surface-bound NH3 on the Si-terminated (112) plane of tetragonal-phase MoSi2, 1.24 nm² cell
functional: harmonic free energies on rev-vdW-DF2
remark: not checked against measurements; rough, and ignores reactions
equilibrium surface density of the adlayer, 200 °C, 10 Pa NH3: 0.0 per nm²
equilibrium surface density of the adlayer, 300 °C, 10 Pa NH3: 0.0 per nm²
equilibrium surface density of the adlayer, 400 °C, 10 Pa NH3: 0.0 per nm²

Ni/Si-terminated NiSi(010) surface with an adsorbed CO layer (lattice constants b < a < c), 1.16 nm² cell
functional: harmonic free energies on optB88-vdW//rev-vdW-DF2
remark: not checked against measurements; rough, and ignores reactions
equilibrium surface density of the adlayer, 200 °C, 10 Pa CO: 3.5 per nm²
equilibrium surface density of the adlayer, 300 °C, 10 Pa CO: 0.0 per nm²
equilibrium surface density of the adlayer, 400 °C, 10 Pa CO: 0.0 per nm²

AlF on Ru(0001), 1.02 nm² cell
functional: harmonic free energies on rev-vdW-DF2
remark: not checked against measurements; rough, and ignores reactions; a lower bound, as no denser layer was counted
equilibrium surface density of the adlayer, 200 °C, 10 Pa AlF: 15.7 per nm²

Si-terminated ZrSi2(021) surface with an adsorbed CO layer (lattice constants c < a < b), 0.92 nm² cell
functional: harmonic free energies on r²SCAN+rVV10//rev-vdW-DF2
remark: not checked against measurements; rough, and ignores reactions
equilibrium surface density of the adlayer, 200 °C, 10 Pa CO: 0.0 per nm²
equilibrium surface density of the adlayer, 300 °C, 10 Pa CO: 0.0 per nm²
equilibrium surface density of the adlayer, 400 °C, 10 Pa CO: 0.0 per nm²

an adlayer of NO on Hf/N-terminated HfN(100), 1.03 nm² cell
functional: harmonic free energies on optB88-vdW//rev-vdW-DF2
remark: not checked against measurements; rough, and ignores reactions; a lower bound, as no denser layer was counted
equilibrium surface density of the adlayer, 200 °C, 10 Pa NO: 7.8 per nm²
equilibrium surface density of the adlayer, 300 °C, 10 Pa NO: 7.8 per nm²
equilibrium surface density of the adlayer, 400 °C, 10 Pa NO: 7.8 per nm²

atomic F overlayer on the Co-Si co-terminated (110) face of CoSi2, 1.21 nm² cell
functional: harmonic free energies on r²SCAN+rVV10//rev-vdW-DF2
remark: not checked against measurements; rough, and ignores reactions; a lower bound, as no denser layer was counted
equilibrium surface density of the adlayer, 200 °C, 10 Pa F2: 17.3 per nm²
equilibrium surface density of the adlayer, 300 °C, 10 Pa F2: 17.3 per nm²
equilibrium surface density of the adlayer, 400 °C, 10 Pa F2: 17.3 per nm²

Mo5Si3(110)-Si surface carrying an atomic N adlayer, 1.01 nm² cell
functional: harmonic free energies on r²SCAN+rVV10//rev-vdW-DF2
remark: not checked against measurements; rough, and ignores reactions
equilibrium surface density of the adlayer, 400 °C, 10 Pa N2: 1.0 per nm²

NH3 on Mo(321), 1.11 nm² cell
functional: harmonic free energies on optB88-vdW//rev-vdW-DF2
remark: rough, and ignores reactions
equilibrium surface density of the adlayer, 200 °C, 10 Pa NH3: 0.9 per nm²
equilibrium surface density of the adlayer, 300 °C, 10 Pa NH3: 0.0 per nm²
equilibrium surface density of the adlayer, 400 °C, 10 Pa NH3: 0.0 per nm²

adsorbed layer of iodine atoms on the Si termination of HfSi(210) (lattice constants a > c > b), 1.07 nm² cell
functional: harmonic free energies on RPBE//rev-vdW-DF2
remark: not checked against measurements; rough, and ignores reactions
equilibrium surface density of the adlayer, 200 °C, 10 Pa I2: 5.6 per nm²
equilibrium surface density of the adlayer, 300 °C, 10 Pa I2: 5.6 per nm²
equilibrium surface density of the adlayer, 400 °C, 10 Pa I2: 4.7 per nm²

an adlayer of atomic N on Al-terminated NiAl(100), 1.0 nm² cell
functional: harmonic free energies on optB88-vdW//rev-vdW-DF2
remark: not checked against measurements; rough, and ignores reactions; a lower bound, as no denser layer was counted
equilibrium surface density of the adlayer, 200 °C, 10 Pa N2: 12.1 per nm²
equilibrium surface density of the adlayer, 300 °C, 10 Pa N2: 12.1 per nm²
equilibrium surface density of the adlayer, 400 °C, 10 Pa N2: 12.1 per nm²

atomic N adlayer on the Sc/Si-terminated ScSi(010) surface (c < a < b), 1.16 nm² cell
functional: harmonic free energies on rev-vdW-DF2
remark: not checked against measurements; rough, and ignores reactions; a lower bound, as no denser layer was counted
equilibrium surface density of the adlayer, 200 °C, 10 Pa N2: 15.5 per nm²
equilibrium surface density of the adlayer, 300 °C, 10 Pa N2: 15.5 per nm²
equilibrium surface density of the adlayer, 400 °C, 10 Pa N2: 15.5 per nm²

an adlayer of PF3 on Si-terminated NiSi2(111), 1.15 nm² cell
functional: harmonic free energies on rev-vdW-DF2
remark: not checked against measurements; rough, and ignores reactions
equilibrium surface density of the adlayer, 200 °C, 10 Pa PF3: 0.0 per nm²
equilibrium surface density of the adlayer, 300 °C, 10 Pa PF3: 0.0 per nm²
equilibrium surface density of the adlayer, 400 °C, 10 Pa PF3: 0.0 per nm²